Crystal & Space group & System & Functional & Remark & Result \\
\hline
Mo$_{2}$Al$_{3}$ & I4/mmm, #139 & on the lattice of Fe2Al3 & rev-vdW-DF2 & doubtful & DOS within ~0.2 eV of E$_{F}$ 0.845 states/eV per atom \\
Rb2AgNbO4 & I-42m & - & SevenNet-0+D3(BJ) (machine-learned potential) & - & atomic volume 21 Å³ per atom \\
Pt4Cu3Al & I4/mmm & - & MACE-MPA-0 (machine-learned potential) & - & ΔE$_{f}$ -0.5 eV per atom \\
Ag2BiAsSe4 & Imma & - & GGA-PBEsol & - & DOS within ~0.4 eV of E$_{F}$ 0.175 states/eV per atom \\